DFT results

| compound | system | method | remark | result |
|---|---|---|---|---|
| otherwise Br-covered Si(001) with a (2×1) reconstruction | reaction AsH3(g) → AsH2* + H* (dissociative adsorption) at the two atoms of one dimer (bare Si and bare Si), lateral cell area of 2.36 nm² | transition-state theory on r²SCAN+rVV10 | this method missed its lab check on barriers | log10 of the rate constant of crossing the barrier in s⁻¹ (from the adsorbed state, 400 °C) 9.3; log10 of the rate constant of crossing the barrier in s⁻¹ (from the adsorbed state, 600 °C) 10.1; log10 of the rate constant of crossing the barrier in s⁻¹ (from the adsorbed state, 800 °C) 10.6; log10 of the rate constant of crossing the barrier in s⁻¹ (from the adsorbed state, 1000 °C) 10.9 |
| amorphous SiO2 surface with an OH density of 4.1 nm⁻² | reaction O-H* + O-MoOCl3* → (O)2MoOCl2* + HCl (later ligand exchange; following O-H* + MoOCl4 → O-MoOCl3* + HCl; the grafted Mo is bonded to one O and one OH of the surface), lateral cell area of 1.45 nm² | transition-state theory on r²SCAN+rVV10 | this method missed its lab check on barriers; one patch of a glass that a learned potential made | log10 of the rate constant of crossing the barrier in s⁻¹ (100 °C) -1.2; log10 of the rate constant of crossing the barrier in s⁻¹ (200 °C) 1.7; log10 of the rate constant of crossing the barrier in s⁻¹ (300 °C) 3.6; log10 of the rate constant of crossing the barrier in s⁻¹ (400 °C) 4.9 |